Q: What does PBEsol give for the Al2GaN3 (010) surface (space group Cc) (thickness t = 9.4 Å)?
A: The electron affinity is 3.47 eV.

Q: What does MACE-MPA-0 (machine-learned potential) give for TiTaSi (space group P4/mbm)?
A: The elastic constant C44 is 103.9 GPa, the Poisson's ratio (Hill average) is 0.272, the longitudinal speed of sound in a polycrystal is 5.852 km/s, the transverse speed of sound in a polycrystal is 3.274 km/s and the elastic Debye temperature is 432.1 K.